At the DFT (PBEsol) level, Ga3PAsSb (Cm, No. 8) shows a Ga–neighbour distance averaged over the 4 closest atoms of 2.486 Å.